Computed values

1. Al2GaRh6Zn3 [No. 65]: hybrid DFT (HSE06) density of states within about 0.4 eV of the Fermi energy 0.222 states/eV per atom
2. V4InAlC2 [P-6m2], at 9 GPa: SCAN density of states within about 0.2 eV of the Fermi energy 0.581 states/eV per atom
3. SnPt2SeS2 [C2/m]: PET-OMat-S (machine-learned potential) V/N 21.4 Å³/atom
4. Al2Co5V [No. 166]: DFT (PBEsol) (remark: doubtful: a reported test of magnetic order or of stability may not show what is said of it) net magnetic moment μ 0.64 Bohr magnetons per atom
5. P3SSc4 [No. 65], (100) biaxial strain, ε = +1.6%: hybrid DFT (HSE06) density of states within about 0.2 eV of the Fermi energy 0.185 states/eV per atom
6. F2H4K3Tl3 [No. 5]: DFT (PBEsol) formation energy from the elements -0.67 eV per atom
7. Cu3Ag3Sn2Bi2 [Pm]: DFT (LDA) V/N 19.2 Å³/atom
8. C2HfMoN2Ti2 [No. 1]: DFT (PBEsol) density of states within about 0.4 eV of the Fermi energy 0.369 states/eV per atom, total-energy difference E − E(ordered Imm2) -8.093 meV/atom